{"compound": "non-crystalline SiO₂ with 4.1 surface OH groups per square nanometer", "system": "reaction O-H* + Hf(OiPr)4 → O-Hf(OiPr)3* + iPrOH (Hf(OiPr)4 = tetraisopropoxohafnium) at a full inhibitor layer of acetic acid (bound by AcOH + OH* → C2H3O2* + H2O; 3.4 per nm²), less one molecule per cell,, A = 1.45 nm², P = 10 Pa", "method": "transition-state theory on optB88-vdW//r²SCAN+rVV10", "remark": "not checked against measurements; an unconfirmed saddle; one patch of a glass that a learned potential made; the slab has a lower form; with estimated vibrations", "Arrhenius activation energy referenced to the adsorbed state at 250 °C [eV]": 0.58, "log10(k/s⁻¹) from the adsorbed state at 250 °C": 7.5, "decadic logarithm of the reverse reaction rate constant, k in s⁻¹, at 250 °C": 6.5, "log10 of the reaction probability per impingement at T = 250 °C": 0.0}